First-principles data

* diamond(100)-(2×1) with 1 H per dimer carbon (2 per dimer), etch step (*C)2(*CH)CH + CH3(g) → (*C)2(*CH)C• + CH4(g) (CH3• taking H), 1.01 nm² cell: r2SCAN+rVV10 C-H distance at the transition state (a bond that the reaction forms) 1.39 Å, C-H distance at the transition state (a bond that the reaction breaks) 1.32 Å, lower bound on the transition state's imaginary frequency 1502 cm-1